Computed values

compound, space group, theory, remark, volume per atom [Å^3/atom]
TiTaO4, Pmma, PET-OMat-S (machine-learned potential), doubtful: it relaxed to a cell whose proportions differ from the given one's by over 8%, 18.5